Simulation summary

- C at the asymmetric 33.6° grain boundary (-2 -13 5)/(-3 -3 2) (Σ33) in bcc Mo, most stable arrangement found, 2.86 solute atoms per nm²: r²SCAN (remark: a lower structure may exist) minimum C–Mo separation 2.04 Å, average Bader charge of the C solute atoms -1.56 e, mean Voronoi cell volume of solute C 9.9 Å3